Computed values

| Compound | Symmetry | System | Functional | Remark | Result |
|---|---|---|---|---|---|
| bulk BaF2 | Fm-3m | etch reaction BaF2(s) + H(Me2amd)(g) → BaF(Me2amd)(g) + HF(g) (Me2amd = N,N'-dimethylacetamidinate) | HSE06-D3(BJ)//r2SCAN+rVV10 | only r2SCAN+rVV10 has a lab check's verdict | overall reaction energy, normalized per atom removed 4.60 eV |
| MoO(OH)Br2* + H* → MoOBr2* + H2O* on Mo/Si-terminated tetragonal MoSi2(110) | - | - | rev-vdW-DF2 | the saddle is only one stage's, and another may be higher; DFT didn't follow the whole path | stretched Mo-O bond length in the TS geometry (bond breaking) 2.18 angstrom; O-H bond length in the transition state (forming bond) 1.28 angstrom; modulus of the imaginary harmonic frequency of the transition structure on a rigid slab 1299 cm-1; q_Bader(ads) at the TS -0.78 e; ΔE_ZPE‡ for the forward reaction -0.01 eV |
| otherwise H-covered Ge(110) | - | band of the antisymmetric stretch of H bonded to B and Ge (one mode per cell) at the reacting site after the step B2H6(g) → BH3* + BH3(g) (at two bonded surface atoms (bare Ge and bare Ge)), 1.4 nm² cell | PBEsol | not checked against measurements; the product may have lower forms | IR intensity per cell with the field normal to the surface 13 km/mol |
| homogeneous gas-phase protolytic reaction between WBr5 and CH3CH2OH producing W(CH3CH2O)Br4 and HBr | - | - | ωB97M-V//ωB97X-D3(BJ) | - | Eckart κ(T) for the highest transition state at T = 100 °C 1; Eckart κ(T) for the highest transition state at T = 200 °C 1; Eckart κ(T) for the highest transition state at T = 300 °C 1; Eckart κ(T) for the highest transition state at T = 400 °C 1 |
| initially bare GaAs(110), after adsorbing 4.4 H per nm² | - | reaction 1/2 H2(g) → H(surface), 1.35 nm² cell | HSE06//r2SCAN+rVV10 | r2SCAN+rVV10 missed its lab check on metals | mean reaction energy between zero coverage and this coverage -0.13 eV; mean reaction energy between 3.0 nm⁻² and this coverage -0.21 eV |
| AlN(10-10) surface with every topmost Al capped by one OH and every topmost N by one H | - | C atom (in C2H6In; bonded to 3 H and In; one of 2 alike) of the adsorbed product of the step O-H* + InMe3 → O-InMe2* + CH4, coverage 1.08 per nm² | PBEsol ΔSCF on r2SCAN+rVV10 geometries | not checked against measurements; the surface is metastable, as it has a lower form; the product may have lower forms | EB(C 1s) − EB(C 1s, C bonded to 3 H and In in gas-phase InMe3) -0.87 eV |
| one chlorine atom introduced into the amorphous TiSi structure | - | mean over cells, without zero-point energy | r2SCAN | not checked against measurements; one hop may have a higher saddle; a saddle's energy may be too low, if the glass itself settled; an unconverged hop may be higher; for H in metallic glasses such barriers are mostly above the measured ones; a learned potential made the glass | permeability activation energy EΦ per atom referenced to Cl2(g) 2.29 eV |
| rhombohedral Pb2ZrTiO6 | R3m, #160 | Er substituting for Pb, lattice site of multiplicity 3 and Wyckoff letter a, bonded to 9 O, bond lengths averaging 2.77 Å | HSE06 | this method missed its lab check on levels | 0–0 transition energy for hole capture starting from charge state 0 3.15 eV; dFC (hole capture, initial charge state 0) 0.91 eV; mean phonon energy ħω for hole capture at q = 0 79 meV; crossing-point barrier for nonradiative multiphonon hole capture by the center in charge state 0 1.39 eV; PL band maximum ħω_max for radiative capture of a VBM hole in charge state 0 2.24 eV; PL band width W(300 K) for hole capture by the 0 state 0.66 eV |